Computed values

| Crystal | System | Functional | Remark | Result |
|---|---|---|---|---|
| Mo migration along the N-terminated Rh(111)/TiN(111) coincidence interface | coincidence-site match of 16:13 surface cells, θ = 13.9°, TiN strain -0.4%, -0.4% | GGA-PBEsol | the same calculation in r2SCAN missed its lab check; an idealized interface | energy of substitutional Mo relative to the lowest-energy Mo configuration there 0.00 eV; relative energy of the substitutional Mo–vacancy pair on Rh sites, referenced to the most stable Mo state there 0.69 eV |
| Mo diffusion along the (11-23)[1-100] symmetric tilt grain boundary in hcp Ru | - | GGA-PBEsol | the same calculation in r2SCAN missed its lab check | energy of substitutional Mo relative to the lowest-energy Mo configuration there 0.00 eV; relative energy of the substitutional Mo–vacancy pair on Ru sites, referenced to the most stable Mo state there 1.77 eV; relative stability of the Mo interstitial/interstitialcy (energy above the lowest-energy Mo state there) 1.78 eV |